Compound  Space group  System  Theory  Atomic volume [Å³/atom]
TaMoN2  Imm2  -  r2SCAN meta-GGA  10
ZnCd2SSe2  Cm  biaxially strained by +1% in the (100) plane  GGA-PBEsol  25
TiMoN2  Pmm2  -  PET-OMat-S (machine-learned potential)  10
ordered W0.5Mo0.5Te2  C2/m  ε_[001] = +0.8%, uniaxial  rev-vdW-DF2  26